SF₆(ads) on clean Ru(0001), coverage 0.99 × 10¹⁴ cm⁻², molecular state by rev-vdW-DF2 (remark: the same calculation in r2SCAN+rVV10 missed its lab check; at best metastable, as a reacted form is lower in r2SCAN+rVV10) => adsorption energy (negative if bound) -0.20 eV